First-principles data

crystal, system, method, "elastic dipole P at charge +2, Fermi level at the valence band maximum, with P_ij = P δ_ij (positive for expansion of the host) [eV]"
diamond cubic silicon, "Cd_i, in its lowest form at each charge", HSE06, 12.0